We ran r²SCAN+U on monoclinic NiPtO3 (P21/c) and found that its largest atomic moment is 1.65 μB, its magnetisation is 0.00 T and its lead of parallel spins over the best other order is -1 meV per magnetic atom. We ran r²SCAN+U on monoclinic Mg3VO4 (P2/c) and found that its shear modulus is 127 GPa and its Young's modulus is 306 GPa. When K2TcO3F3 (P3m1) is calculated with derived from HSE06, and from the study of self-trapping (r²SCAN+rVV10, with the carrier's self-interaction removed), the calculated band gap less the depth of the self-trapped hole's level is 1.69 eV. When KMo2O4 (P-1) is calculated with r2SCAN, the mean surface energy of the equilibrium shape is 0.78 J/m², the share of the equilibrium shape on its main form of face is 38 %, the flatness of the equilibrium shape is 2.18, the elongation of the equilibrium shape is 1.2, the sphericity of the equilibrium shape is 0.80 and the formation energy of a 5 nm particle is -1.976 eV per atom.